triclinic CuInI3Br [P1, #1] by r²SCAN+rVV10 => hole effective mass at 18 degrees from the crystallographic c direction 1.0 m₀, hole effective mass at 18° from the normal to the ac plane 3.4 m₀, hole mass m_h at 26 degrees from [1−10] 4.4 m₀